When tetragonal AgCuTl2S4 [I-42m] (+3.6% (001) biaxial strain) is calculated with r²SCAN, the lattice constant a is 6.032 Å, the lattice constant c is 10.65 Å, the density is 6.069 g/cm³, the mean distance to the nearest neighbour is 2.406 Å, the shortest distance from Tl to its first shell of neighbours is 2.609 Å and the longest distance from Tl to its first shell of neighbours is 2.609 Å.

When orthorhombic CrNb2CN2 [Immm] (+1.5% (010) biaxial strain) is calculated with r²SCAN, the lattice constant a is 3.133 Å, the lattice constant b is 4.303 Å, the lattice constant c is 9.467 Å, the density is 7.230 g/cm³, the mean distance to the nearest neighbour is 2.152 Å and the shortest distance from Nb to its first shell of neighbours is 2.152 Å.